DFT results

- orthorhombic LaScS3 in Cmcm, in the unit cell of LaYS3: PBEsol (remark: doubtful) orientationally averaged electronic relative permittivity εr,∞ 8.271, direction-averaged n(0) 2.876
- trigonal Pb3S2Se in P-3m1: r2SCAN length of lattice vector a 4.272 Å, lattice parameter c 10.46 Å, density 7.680 g/cc, average nearest-neighbor distance 3.008 Å
- triclinic TaTiW8 in P-1: PET-MAD-S 1.6 (machine-learned potential) ΔHf -0.1 eV atom⁻¹
- orthorhombic ordered Hg0.75Mg0.25S0.5Se0.5 in Cmm2: rSCAN electron effective mass m* 0.06 m₀
- c-indium(III) oxide, biaxial ε∥ = +2.4%, (001) plane: PBEsol lowest q = 0 optical phonon frequency ν_opt (minus sign if imaginary) 94.95 1/cm
- Ce2N2Se in P-3m1, -2% biaxial strain in the (0001) plane: r2SCAN lowest q = 0 optical phonon frequency ν_opt (minus sign if imaginary) 118.5 1/cm
- rhombohedral ordered Cd0.4Hg0.6S0.2Se0.8 in R3m: MACE-MPA-0 (machine-learned potential) ΔHf -0.4 eV atom⁻¹
- BeMg3SeTe2S in Cm: PET-OMat-S (machine-learned potential) ΔHf -0.8 eV atom⁻¹
- Cu3AgCl4 in I-42m: RPA@r2SCAN ΔHf -0.6 eV atom⁻¹
- orthorhombic ordered In0.8Al0.2Sb0.2P0.8 in Imm2: PET-OMAD-S (machine-learned potential) polycrystalline longitudinal sound velocity 4.649 km/s, vt (polycrystal) 2.510 km/s, Debye characteristic temperature from elastic data 281.8 K
- rhombohedral Zr2AlN in R-3m: PBEsol elastic modulus C13 93.50 GPa, elastic modulus C33 240.5 GPa, elastic modulus C44 82.34 GPa, Poisson's ratio νH in the Hill approximation 0.258, polycrystalline longitudinal sound velocity 6.714 km/s, vt (polycrystal) 3.834 km/s
- orthorhombic Ba3Mn2O5 in Immm: HSE06 (remark: not the ground state) ΔHf -2.2 eV atom⁻¹
- Ni3In2Au in P6/mmm: r2SCAN+SOC V/N 17 Å³ per atom
- tetragonal CsInS2 in I-4m2: PBEsol elastic modulus C33 55.87 GPa, elastic modulus C44 20.77 GPa, Poisson's ratio νH in the Hill approximation 0.269, polycrystalline longitudinal sound velocity 3.639 km/s, vt (polycrystal) 2.047 km/s, Debye characteristic temperature from elastic data 221.8 K
- CaGa2Se2Te2 in Cccm: r2SCAN lowest q = 0 optical phonon frequency ν_opt (minus sign if imaginary) 35.23 1/cm, orientationally averaged electronic relative permittivity εr,∞ 7.377, direction-averaged n(0) 2.716
- orthorhombic TiSnGe2O8 in Imm2: r2SCAN V/N 10 Å³ per atom
- monoclinic Cu2SbPS8 in C2: DD-r2SCANH theoretical E_gap 1.8 eV
- tetragonal Ta5V in P4/mmm: SevenNet-l3i5 (machine-learned potential) V/N 17 Å³ per atom
- monoclinic MgAsSe2Br in C2/m, in the unit cell of MgSbSe2Br: mTASK theoretical lowest direct bandgap 1.673 eV
- tetragonal BeCd2HgTe4 in I-42m: WC electron effective mass m* 0.06 m₀
- monoclinic YScSe2 in Cm: BEEF-vdW theoretical E_gap 0.0 eV
- orthorhombic Cd5Hg2S6Se in Imm2, under uniaxial strain of +2% in the [100] direction: HSE06 theoretical lowest direct bandgap 1.245 eV, energy relative to the unstrained structure 1.653 meV/atom, applied uniaxial stress (σ > 0 for tension) 1.020 GPa
- monoclinic ordered SbN2Se1.5S0.5 in Cm: rVV10 V/N 25 Å³ per atom
- orthorhombic ordered Mg0.75Hg0.25O in Imm2: PET-MAD-S 1.6+D3(BJ) (machine-learned potential) lowest q = 0 optical phonon frequency ν_opt (minus sign if imaginary) 57.21 1/cm